DFT results

Task: estimate the r2SCAN on a learned potential's paths result for silicon vacancy hopping in MgSi₂ in R3̄m (path: the easiest).
Answer: barrier height for migration 0.27 eV

Q: What does r2SCAN with HSE06 band edges give for a missing germanium atom in PtGeSe in Pca2₁ (in the growth that favours it most)?
A: The formation energy at the VBM for charge state +2 is 0.49 eV, the formation energy at the VBM for charge state +1 is 1.18 eV and the formation energy at the VBM for charge state 0 is 2.03 eV.